stannite Cu2ZnSiTe4 (space group I-42m), +1.5% uniaxial strain along [110], other dimensions held
functional: PET-OMAD-S (machine-learned potential)
energy relative to the unstrained cell: 1.688 meV/atom
uniaxial stress, positive in tension: 1.366 GPa

rhombohedral PbCd5Se6 (space group R3)
functional: SevenNet-0 (machine-learned potential)
elastic constant C44: 8.27 GPa
Poisson's ratio (Hill average): 0.396
longitudinal speed of sound in a polycrystal: 3.033 km/s
transverse speed of sound in a polycrystal: 1.258 km/s
elastic Debye temperature: 134.3 K

rhombohedral CoAuAg2 (space group R3m)
functional: r²SCAN
formation energy: 0.2 eV per atom

tetragonal WRh2Al (space group P4/mmm)
functional: PBEsol
bulk modulus: 262 GPa

monoclinic HfTaSe2Te2 (space group P2/m)
functional: LDA (VWN)
density of states within about 0.2 eV of the Fermi level: 0.477 states/eV per atom

monoclinic Li2LaYSe4 (space group P2/m)
functional: LDA (VWN)
calculated band gap: 1.5 eV

F (space group R-3m), at 6 GPa
functional: RS-DDH
calculated smallest direct gap: 8.502 eV

In2SeBr4 (space group I4/mmm)
functional: HSE06
formation energy: -0.5 eV per atom

tetragonal HfTa2W3C6 (space group P4/mmm)
functional: PBEsol
remark: without LO-TO splitting
highest zone-center phonon frequency: 695 cm⁻¹

orthorhombic BaPtAu4 (space group Cmmm)
functional: PET-OMat-S (machine-learned potential)
formation energy: -0.5 eV per atom

orthorhombic CdZn3O4 (space group Amm2)
functional: PBEsol
bulk modulus: 120 GPa

orthorhombic YAlO3 (space group Imma), ε_[100] = -1%, uniaxial
functional: DD-r2SCANH+SOC
calculated smallest direct gap: 7.232 eV